DFT results

Q: What does HSE give for Gd2BiO2 [I4/mmm] (+4.5% shear strain between [100] and [001])?
A: The net magnetic moment μ is 2.80 μ_B/atom.

Task: estimate the MACE-MPA-0 (machine-learned potential) result for CeRu2BP [Cmcm].
Answer: formation energy from the elements -0.71 eV per atom

Q: What does TM give for hexagonal Zr4PbC2Se [P-6m2, hexagonal]?
A: The electronic DOS in a window of about ±0.2 eV centered on the Fermi energy is 0.356 states/eV per atom.

Task: estimate the PET-OMat-S (machine-learned potential) result for Ru2Cu3PtAl6 [P4/mmm].
Answer: incompressibility 150 GPa